Calculated properties

Q: What does rev-vdW-DF2 give for Cl(ads) on Mo(110) predosed with O to 10.7 atoms per nm² (1.12 nm² cell) (remark: the layer has a lower arrangement that the search missed)?
A: The closest Cl(ads)–Mo(surf) contact is 2.53 Å.